- Ag$_{2}$CdGeTe$_{2}$Se$_{2}$ in #5: r2SCAN+rVV10 splitting of the top two valence bands 0.03 eV
- Na$_{2}$BeS$_{2}$ in #72: DFT-r2SCAN splitting of the top two valence bands 0.19 eV
- SrGeTe$_{3}$ in #14: r2SCAN+rVV10 splitting of the top two valence bands 0.00 eV
- Ba$_{2}$YInS$_{5}$ in #36: r2SCAN+rVV10 splitting of the top two valence bands 0.00 eV